Simulation summary

We ran DFT-r2SCAN on B1 P2 V6 (P6̄2m, #189) and found that its formation energy is -0.77 eV/atom.
We ran DFT-r2SCAN on TaPdPt3 (C2/c) and found that its formation energy is -0.58 eV/atom.